Calculated properties

1. unsupported (100) nanosheet comprising 6 cationic layers of antipolar Pbca-HfO2, Miller indices referred to a 10.0 × 5.2 × 5.0 Å cell, under -1.5% biaxial strain, clean surfaces: r²SCAN+rVV10 (remark: not checked against measurements) tension-positive in-plane stress of the strain-matched bulk in the direction of the 4.97 Å cell edge -6.79 GPa, in-plane normal stress of the equally strained bulk transverse to the 4.97 Å lattice vector (positive in tension) -7.44 GPa, abs(σxy) of the bulk at equal strain (x ∥ 4.97 Å cell edge, xy = film plane) 0.01 GPa, surface stress along the 4.97 Å cell edge (tensile positive) 1.24 N/m, in-plane surface stress normal to the 4.97 Å lattice vector (positive = tensile) 3.25 N/m, absolute value of the shear surface stress τxy with x parallel to the 4.97 Å lattice vector 1.82 N/m